DFT results

Formula & Space group & Case & Method & Result & lab value \\
\hline
Mg3CdO4 & Pm-3m & -1.5% biaxial strain in the (111) plane, other dimensions held & DFT (r2SCAN) & electron effective mass m* 0.29 m_0 & - \\
Cs2MnTe2 & Ibam & uniaxial strain ε = -4.5% along [010] & PBEsol+U & net magnetic moment μ 1.00 μB/atom & - \\
HFeS2 & Pnnm & - & WC & calculated band gap E_g 0.00 eV & - \\
33R-SiC & R3m & - & DFT (PBE) & hole eff. mass (directional harmonic avg.) 0.691 m_0 & SiC (6H, P63mc): hole mass 1 m_e \\